Compound	Case	Method	Remark	Isotropic ²⁹Si hyperfine coupling a [MHz]	Axial ²⁹Si hyperfine coupling b (A∥ = a + 2b) [MHz]
diamond cubic Si	(As_Si–Pt_Si) defect complex, charge -1, spin 1, about C3v symmetry, nucleus: Si with 4 Si at 2.36 Å, 7.69 Å from the atom with the most spin, mean of 6 alike	PBEsol on HSE06 geometries	the ground state is unsure; sensitive to the k-mesh; rough, as it's sensitive to the k-mesh; the isotropic part lacks core polarization	-2.57	-0.88
4H-SiC	Cr_Si, 4H polytype, charge -1, spin 3/2, on the quasi-cubic site of Si, about Cs symmetry, nucleus: Si with 4 C at 1.86 to 1.91 Å, 3.13 Å from the atom with the most spin	r2SCAN on HSE06 geometries	the isotropic part lacks core polarization	-14.5	-0.77
beta-Si3N4	Fe_Si, charge +1, spin 5/2, about Cs symmetry, nucleus: Si with 4 N at 1.72 to 1.74 Å, 3.03 Å from the atom with the most spin, mean of 4 alike	DD-PBE0 on HSE06 geometries	a state with opposed spins is lower; not HSE06's ground state; the isotropic part lacks core polarization	-3.01	-0.61